Calculated properties

1. Ba5(PO4)3F (space group P63/m): DFT-r2SCAN avg. Bader vol. (Ba) 24.3 Å³, avg. Bader vol. (P) 2.8 Å³, avg. Bader vol. (O) 16.6 Å³, avg. Bader vol. (F) 19.0 Å³
2. Cs$_{2}$Na$_{2}$B$_{10}$O$_{17}$ (space group C2/c, No. 15): DFT-r2SCAN avg. Bader vol. (Cs) 37.0 Å³, avg. Bader vol. (Na) 8.6 Å³, avg. Bader vol. (B) 1.4 Å³, avg. Bader vol. (O) 15.7 Å³
3. sodium aluminum germanide NaAlGe (space group P4/nmm, No. 129): DFT-r2SCAN avg. Bader vol. (Na) 10.3 Å³, avg. Bader vol. (Al) 9.5 Å³, avg. Bader vol. (Ge) 43.3 Å³
4. erbium molybdenum oxide Er$_{2}$MoO$_{6}$ (space group C2/c, No. 15): DFT-r2SCAN avg. Bader vol. (Er) 12.3 Å³, avg. Bader vol. (Mo) 9.3 Å³, avg. Bader vol. (O) 12.9 Å³
5. CoFeSb$_{4}$O$_{12}$ (space group Cmmm, No. 65): r2SCAN+U avg. Bader vol. (Co) 8.9 Å³, avg. Bader vol. (Fe) 9.1 Å³, avg. Bader vol. (Sb) 9.0 Å³, avg. Bader vol. (O) 12.6 Å³
6. mercury indium iodide HgIn$_{2}$I$_{8}$ (space group C2/m, No. 12): r2SCAN+rVV10 avg. Bader vol. (Hg) 23.3 Å³, avg. Bader vol. (In) 21.5 Å³, avg. Bader vol. (I) 48.9 Å³
7. Tl$_{5}$Te$_{2}$Cl (space group I4/mcm, No. 140): r2SCAN+rVV10 avg. Bader vol. (Tl) 29.8 Å³, avg. Bader vol. (Te) 37.9 Å³, avg. Bader vol. (Cl) 31.5 Å³
8. Mg-Ga compound MgGa$_{3}$ (space group Pm$\bar{3}$m, No. 221): DFT-r2SCAN avg. Bader vol. (Mg) 6.2 Å³, avg. Bader vol. (Ga) 21.6 Å³